Calculated properties

NaCoBeH6 [P3m1]; r²SCAN; formation energy from the elements: -0.20 eV/atom
Li2PbGeO4 [I-42m]; r²SCAN; static dielectric constant κ: 34.6